Simulation summary

Crystal & Space group & System & Theory & Remark & Result \\
\hline
Re$_3$P$_4$ & P$\bar{1}$, triclinic & $\mathrm{Va_{P}}$[0] (next to 1 P and 4 Re), 35-site supercell, μ_Re at the Re-rich limit & TM & doubtful: it includes the strain energy of another functional's geometry & formation energy 3.0 eV \\
SrMg$_4$Y$_3$ & P4/mmm, tetragonal & $\mathrm{Li_{Mg}}$, site fraction 1/16 & MS0 & - & density of states N(E) averaged over approximately E$_F$ ± 0.4 eV 0.922 states/eV per atom \\
BaFe$_2$H$_6$ & P6/mmm, hexagonal & - & DFT-r2SCAN & - & volume 10 Å3/atom \\
CrRu$_2$ & Pnma, orthorhombic & - & OFR2 & doubtful: it includes the strain energy of another functional's geometry & E$_{form}$ 0.1 eV per atom \\
Ti2V2N & P4/mmm & - & DFT-HSE06 & - & bulk modulus B 215 GPa \\
ordered In$_{0.5}$Ga$_{0.25}$Al$_{0.25}$P & Amm2, orthorhombic & $\mathrm{S_{P}}$ (next to 2 Ga and 2 In), site fraction 1/24 & DFT (LDA) & doubtful: it includes the strain energy of another functional's geometry & substitution energy 0.1 eV \\
In$_6$AlN$_7$ & R3m, rhombohedral & - & PET-OMat-S (machine-learned potential) & - & E$_{form}$ -0.1 eV per atom \\
ZrTiTe3 & P-1 & - & HISS & - & density of states N(E) averaged over approximately E$_F$ ± 0.4 eV 0.162 states/eV per atom \\
Y$_2$NBi & P4/nmm, tetragonal & (100) slab, film 9.0 angstroms in thickness & MACE-MPA-0 (machine-learned potential) & - & surface formation energy 0.9 J m⁻² \\
ZrCuGeAs & P4/nmm & (100) surface, 7.4 Å film & DFT-r2SCAN & - & surface formation energy 1.5 J m⁻² \\
Mg2IrAl3 & P63/mmc & (10-10) surface, 9.1 Å film & DFT-r2SCAN & - & density of states N(E) averaged over approximately E$_F$ ± 0.2 eV 0.396 states/eV per atom \\
LaCuAlSi$_2$ & I$\bar{4}$m2, tetragonal & $\mathrm{La_{Al}}$[0], supercell size: 25 atoms & DFT-PBEsol & - & density of states N(E) averaged over approximately E$_F$ ± 0.4 eV 0.408 states/eV per atom \\
RhSbO$_4$ & P2$_1$/c, monoclinic & (010) slab, film 4.6 angstroms in thickness & r2SCAN+rVV10 & - & CBM depth below vacuum 6.4 eV \\
Ti6Cr2C3N5 & P1 & neutral C vacancy (site 1 of 3), 32-atom cell, from the pure elements & DFT-r2SCAN & - & formation energy 1.2 eV \\
MgCd$_2$Zn$_4$O$_7$ & Cm, monoclinic & $\mathrm{O_{i}}$[0], 42-atom host supercell, chemical potentials taken from the elemental phases & MACE-MPA-0 (machine-learned potential) & doubtful & formation energy 0.9 eV \\
FeCo6Ni2 & - & (001) film, about 10 Å thick (on the ordered crystal's own axes), with Pt for the outermost Co & DFT (LDA) & - & magnetic moment per atom 1.2 μ_B/atom \\